Computed values

ωB97M-V/SMD//B3LYP-D4 predicts that the SiH3–OSiH3 + HF/H3O⁺ reaction in water (Si–O cleavage, cluster model of hydrogen silsesquioxane) (3 further explicit waters, etchant at 1 mol/L, its parts already together, associative path) (remark: this method missed its lab check) has an activation free energy at 25 °C (largest rise from the reactants or any earlier minimum) of 55.2 kJ/mol and a log10 of the reaction rate per bond in 1/s from the Eyring equation at 25 °C with the preassociated etchant complex at 1 M of 3.1. ωB97M-V/SMD//B3LYP-D4 predicts that the aqueous cleavage of the Si-H bond of SiH(SiH3)2-H (a cluster model of silicon) by HF with H3O⁺ (3 further explicit waters, etchant at 1 mol/L, its parts already together, direct path with no adduct) (remark: this method missed its lab check) has an activation free energy at 25 °C (largest rise from the reactants or any earlier minimum) of 101.6 kJ/mol and a log10 of the reaction rate per bond in 1/s from the Eyring equation at 25 °C with the preassociated etchant complex at 1 M of -5.0. ωB97M-V/SMD//B3LYP-D4 predicts that the Si–F bond-breaking reaction of SiH(SiH3)2–F, a cluster model for Si following halogen-based etching, with OH⁻(aq) (3 further explicit waters, etchant at 1 mol/L, associative path) (remark: this method missed its lab check; rough, as its top isn't a saddle) has an activation free energy at 25 °C (largest rise from the reactants or any earlier minimum) of 33.8 kJ/mol and a log10 of the pseudo-first-order Eyring rate constant per bond in s⁻¹ at 25 °C and 1 mol/L etchant of 6.9. PBE0-D3(BJ)/SMD//B3LYP-D4 predicts that Si–O bond cleavage in Si(OH)3-OGa(OH)2(H2O) (gallium silicate cluster model) by OH⁻ in aqueous solution (3 further explicit waters, etchant at 1 mol/L, associative path) (remark: this method missed its lab check; the metal has fewer neighbors than in many solids, so may react far more easily than its film; the metal may hold too few waters; forms with a further bridge, which can be much lower, were left out) has an activation free energy at 25 °C (largest rise from the reactants or any earlier minimum) of 102.8 kJ/mol and a log10 of the pseudo-first-order Eyring rate constant per bond in s⁻¹ at 25 °C and 1 mol/L etchant of -5.2.